{"compound": "Cs2F6InY", "space_group": "Fm-3m, #225", "method": "r2SCAN", "density [g/cm³]": 4.40, "energy above competing phases [meV/atom]": 90, "cohesive energy [eV/atom]": 4.62}
{"compound": "YbThB4C4", "space_group": "P4/m", "method": "r2SCAN", "density [g/cm³]": 7.65, "energy above competing phases [meV/atom]": 16, "cohesive energy [eV/atom]": 6.79, "states at Fermi level [per eV per atom]": 0.27}
{"compound": "CrNa2O2", "space_group": "P21/m, #11", "method": "r2SCAN", "density [g/cm³]": 3.17, "energy above competing phases [meV/atom]": 122, "cohesive energy [eV/atom]": 3.97, "states at Fermi level [per eV per atom]": 0.09}
{"compound": "Si6Ta2W", "space_group": "C222, #21", "method": "r2SCAN", "density [g/cm³]": 9.39, "energy above competing phases [meV/atom]": 30, "cohesive energy [eV/atom]": 6.15, "states at Fermi level [per eV per atom]": 0.25}
{"compound": "K4PdP2I2", "space_group": "Cmcm", "method": "r²SCAN+rVV10", "density [g/cm³]": 3.31, "energy above competing phases [meV/atom]": 55, "cohesive energy [eV/atom]": 3.06}
{"compound": "SbSn6Zr10", "space_group": "P-31m, #162", "system": "no spin", "method": "r2SCAN", "density [g/cm³]": 7.53, "cohesive energy [eV/atom]": 5.35, "states at Fermi level [per eV per atom]": 0.48}
{"compound": "Ru2Y", "space_group": "Fd-3m, #227", "system": "no spin", "method": "r2SCAN", "density [g/cm³]": 9.14, "cohesive energy [eV/atom]": 5.86, "states at Fermi level [per eV per atom]": 1.10}
{"compound": "CaCrF6", "space_group": "R-3, #148", "method": "r2SCAN", "density [g/cm³]": 2.99, "energy above competing phases [meV/atom]": -31, "cohesive energy [eV/atom]": 4.68}
{"compound": "IrSeI", "space_group": "P213", "method": "optB86b-vdW", "density [g/cm³]": 10.10, "energy above competing phases [meV/atom]": 324, "states at Fermi level [per eV per atom]": 0.63}
{"compound": "LiMnP", "space_group": "Pnma", "method": "r²SCAN+rVV10", "density [g/cm³]": 3.65, "energy above competing phases [meV/atom]": 126, "cohesive energy [eV/atom]": 3.51, "expt.": "LiMnP (LiMnP type, P4/nmm): density = 3.05 g/cm³ (measured density)"}
{"compound": "O4RuTi", "space_group": "P-421m, #113", "method": "r²SCAN+U", "density [g/cm³]": 5.59}
{"compound": "K2NiP2", "space_group": "Cmcm, #63", "method": "PBE", "density [g/cm³]": 2.52, "energy above competing phases [meV/atom]": 205, "cohesive energy [eV/atom]": 2.97, "states at Fermi level [per eV per atom]": 0.48}
{"compound": "TiCl3", "space_group": "P-31c", "method": "r²SCAN+rVV10", "density [g/cm³]": 2.73, "energy above competing phases [meV/atom]": -79, "cohesive energy [eV/atom]": 4.20, "expt.": "TiCl3 (phase not stated): cohesive energy = 3.93 eV per atom (heats of formation); TiCl3 (α, R-3): density = 2.66 g/cm³ (293 K, pycnometry)"}
{"compound": "Al8Mn4Sr", "space_group": "I4/mmm, #139", "method": "r2SCAN", "density [g/cm³]": 4.04, "energy above competing phases [meV/atom]": 40, "cohesive energy [eV/atom]": 3.60, "states at Fermi level [per eV per atom]": 0.46}
{"compound": "Ru3Sn2S2", "space_group": "R-3m", "method": "r2SCAN", "density [g/cm³]": 8.15, "cohesive energy [eV/atom]": 4.77, "states at Fermi level [per eV per atom]": 0.37}
{"compound": "Cu3Ni2O5", "space_group": "P1, #1", "method": "r2SCAN", "density [g/cm³]": 6.76, "cohesive energy [eV/atom]": 4.41}
{"compound": "LaPd3Al2", "space_group": "P6mm", "method": "r2SCAN", "density [g/cm³]": 7.70, "cohesive energy [eV/atom]": 4.81, "states at Fermi level [per eV per atom]": 0.51}
{"compound": "PbTiZr", "space_group": "I4/mmm, #139", "system": "no spin", "method": "r2SCAN", "density [g/cm³]": 8.86, "cohesive energy [eV/atom]": 4.64, "states at Fermi level [per eV per atom]": 1.01}
{"compound": "BiIr2S2Sb", "space_group": "P21, #4", "method": "r²SCAN+rVV10", "density [g/cm³]": 11.33, "energy above competing phases [meV/atom]": 17, "cohesive energy [eV/atom]": 4.91}
{"compound": "YNiPt2", "space_group": "P63/mmc", "method": "r2SCAN", "density [g/cm³]": 12.32, "cohesive energy [eV/atom]": 5.80, "states at Fermi level [per eV per atom]": 0.61}
{"compound": "F6KLiZr", "space_group": "P4/nmm, #129", "method": "r2SCAN", "density [g/cm³]": 3.09, "cohesive energy [eV/atom]": 5.15}
{"compound": "AuSc2Si2", "space_group": "I4/mmm, #139", "method": "PBE", "density [g/cm³]": 5.48, "energy above competing phases [meV/atom]": 563, "cohesive energy [eV/atom]": 4.31, "states at Fermi level [per eV per atom]": 0.82}
{"compound": "AlNi3O8Rb", "space_group": "R-3m, #166", "method": "r²SCAN+rVV10", "density [g/cm³]": 3.85, "energy above competing phases [meV/atom]": -14, "cohesive energy [eV/atom]": 4.83}
{"compound": "ClCsO3", "space_group": "P213, #198", "method": "PBE", "density [g/cm³]": 2.88, "energy above competing phases [meV/atom]": 72, "cohesive energy [eV/atom]": 3.04, "expt.": "ClCsO3 (hexagonal, R3m): density = 3.57 g/cm³ (298 K)"}
{"compound": "Lu6MgNi2", "space_group": "Immm, #71", "method": "r2SCAN", "density [g/cm³]": 9.39, "cohesive energy [eV/atom]": 4.33, "states at Fermi level [per eV per atom]": 0.893}
{"compound": "TlCo2SbO6", "space_group": "C2/m", "method": "r²SCAN+rVV10", "density [g/cm³]": 6.20, "energy above competing phases [meV/atom]": 55, "cohesive energy [eV/atom]": 4.57}
{"compound": "EuI2", "space_group": "Pnma, #62", "method": "r2SCAN", "density [g/cm³]": 5.30, "energy above competing phases [meV/atom]": -270, "cohesive energy [eV/atom]": 3.43, "expt.": "EuI2 (phase not stated): density = 5.5 g/cm³ (298 K)"}
{"compound": "N4SU5", "space_group": "R-3m, #166", "method": "r2SCAN", "density [g/cm³]": 13.35, "energy above competing phases [meV/atom]": 39, "cohesive energy [eV/atom]": 6.47, "states at Fermi level [per eV per atom]": 0.67}
{"compound": "KIn2NbS4", "space_group": "I-42m", "method": "r2SCAN", "density [g/cm³]": 3.64, "energy above competing phases [meV/atom]": 180}
{"compound": "LaLuCo4B4", "space_group": "P4/mmm", "method": "r2SCAN", "density [g/cm³]": 8.15, "cohesive energy [eV/atom]": 5.68, "states at Fermi level [per eV per atom]": 0.326}
{"compound": "BeCu2O3", "space_group": "I-4m2, #119", "method": "r2SCAN", "density [g/cm³]": 5.43, "energy above competing phases [meV/atom]": 29}
{"compound": "Ag3Co2F7", "space_group": "P-1, #2", "method": "r²SCAN+U", "density [g/cm³]": 6.05}